| Formula | Space group | Case | Method | Remark | Result | experiment |
|---|---|---|---|---|---|---|
| TaMoSe4 | P-6m2 | +1.6% uniaxial strain along [11-20] | r²SCAN+rVV10 | - | electronic DOS in a window of about ±0.2 eV centered on the Fermi energy 0.406 states/eV per atom | - |
| TiO2 | P3221 | - | PBE | - | density ρ 2.193 g/cm^3; mean nearest-neighbour (NN) spacing 1.822 angstrom; lattice parameter a 5.756 angstrom; unit-cell edge length c 6.324 angstrom; average nearest-neighbor distance at the 4-coordinate Ti site 1.822 angstrom | TiO2 (rutile, P42/mnm): density 4.26 g/cm³ (white pigment) |
| W3ReS8 | P-6m2 | at 1.5 GPa | r²SCAN | - | electronic DOS in a window of about ±0.4 eV centered on the Fermi energy 0.232 states/eV per atom | - |
| Al2Cu4Pt | R3m | -0.8% strain applied along the [0001] axis | PBE | - | volume per atom 13.6 Å3/atom | - |
| AlLaO3 | I4/mcm | -1% strain applied along the [001] axis | PBE | - | E_strain 0.891 meV per atom; uniaxial normal stress (compression negative) -2.518 GPa | - |
| AuInSbCl | R3m | at 1.5 GPa | PBEsol | - | electronic DOS in a window of about ±0.2 eV centered on the Fermi energy 0.472 states/eV per atom; average electron speed at the Fermi level 6.162 10⁵ m/s | - |
| Sn2NiCu5 | Pmm2 | - | PET-OMat-S (machine-learned potential) | without LO-TO splitting | ω_max(Γ) 222 1/cm | - |
| AlB3P4 | P-43m | +1.5% axial strain along [111] at fixed cross-section | B3PW91 | - | calculated E_g 2.20 eV | - |
| Ag2KPS4 | I-42m | - | PBE | - | formation energy from the elements -0.48 eV per atom | - |
| ScTaSnAs | Pmmn | - | r²SCAN | - | density ρ 8.236 g/cm^3; mean nearest-neighbour (NN) spacing 2.645 angstrom; lattice parameter a 3.565 angstrom; b lattice parameter 5.593 angstrom; unit-cell edge length c 8.485 angstrom; average nearest-neighbor distance at the 6-coordinate Sn site 2.968 angstrom | - |
| Li6CdZn | R-3m | - | MACE-MPA-0 (machine-learned potential) | - | formation energy from the elements -0.14 eV per atom | - |
| VHfCs2Br6 | P-3m1 | - | PET-OMat-S (machine-learned potential) | - | Hill shear modulus 7.93 GPa; Young's modulus (Voigt–Reuss–Hill average) 19.85 GPa; elastic stiffness c11 21.14 GPa; elastic stiffness c12 6.07 GPa; elastic stiffness c13 9.77 GPa; elastic stiffness c33 28.83 GPa | - |
| ordered W0.5Mo0.5Se2 | - | sheet | GFN1-xTB (tight binding) | - | hole effective mass (harmonic mean over directions) 0.956 mₑ | - |
| ordered Cd0.5Mg0.5Se | P3m1 | - | SevenNet-l3i5+D3(BJ) (machine-learned potential) | - | volume per atom 27.4 Å3/atom | - |
| cubic K2SnCl6 | Fm-3m | +1.5% biaxial strain in the (001) plane | PBE | - | calculated E_g (direct) 2.443 eV | - |
| half-Heusler PtScSb | F-43m | - | PBEsol | without LO-TO splitting | ω_max(Γ) 229 1/cm | - |